formula & symmetry & system & functional & remark & surface energy σ [J m-2] \\
\hline
rhombohedral SrLaTeSe & R3m & (11$\bar{2}$0) surface, thickness t = 8.8 Å & DFT (r2SCAN) & - & 0.77 \\
tetragonal La$_2$YNi$_2$B$_2$N$_3$ & I4/mmm & (100) surface, thickness t = 7.3 Å & r²SCAN+rVV10 & - & 1.85 \\
CaGeO3 perovskite & Pnma & (001) surface, 10.5 Å film & HISS & doubtful: it includes the strain energy of another functional's geometry & 1.34 \\
monoclinic TiV$_5$ & C2/m & (110) surface, thickness t = 10.9 Å & PET-OMat-S (machine-learned potential) & - & 2.30 \\
cubic CrMn$_2$Si & Fm$\bar{3}$m & (110) surface, thickness t = 3.9 Å & DFT (r2SCAN) & doubtful: it includes the strain energy of another functional's geometry & 1.77 \\
In4SbSe3 & I4/mmm & (100) surface, 11.8 Å film & DFT (r2SCAN) & - & 0.28 \\
trigonal Ti$_2$C & P$\bar{3}$m1 & (11$\bar{2}$0) surface, thickness t = 9.1 Å & AM05 & - & 2.95 \\
tetragonal ZnAl$_3$ & P4/mmm & (110) surface, thickness t = 10.0 Å & hybrid DFT (HSE06) & doubtful: it includes the strain energy of another functional's geometry & 0.95 \\